Calculated properties

Within AMSET without the carriers' screening of phonons (r2SCAN's bands fitted to HSE06's, with spin-orbit coupling), HgMgS$_2$ in P$\bar{4}$m2 is found to have a μ$_h$ (AMSET, 600 K) of 3 cm²/(V s), a maximum p-type power factor at 600 K from AMSET of 7.7 μW/(cm K²), a Seebeck coefficient calculated with AMSET at 600 K and a hole concentration of 10¹⁹ cm⁻³ of 488 uV/K, a dimensionless figure of merit at 600 K, optimized over hole concentration, for an assumed phonon thermal conductivity of 0.33, an AMSET hole mobility along the second-best axis at 600 K of 4 cm²/(V s) and a Fröhlich scattering rate for holes in the pristine material at 600 K of 441.0 per ps.